Q: What does PET-OMat-S (machine-learned potential) give for the (100) surface of Pd6ZnSi in I4/mmm (4.0 Å film)?
A: The surface formation energy is 1.2 J m⁻².

Q: What does DFT (r2SCAN) give for a neutral Te-on-Pt antisite in Pt3SeTe5 in P31m (27-atom cell)?
A: The mean radial shift ⟨Δr⟩ of the defect's first neighbours (negative if inward) is 0.246 angstrom and the max. displacement of host atoms is 0.342 angstrom.

Task: estimate the DFT (PBEsol) result for the MgZr$_2$Ir$_3$ (110) surface in P4/mmm (9.3 Å film).
Answer: surface formation energy 1.7 J m⁻²

Task: estimate the rigid-ion Morse (force field) result for the (001) surface of MnTiO3 in Pnma (10.2 Å film) (remark: not the ground state).
Answer: surface formation energy 1.7 J m⁻²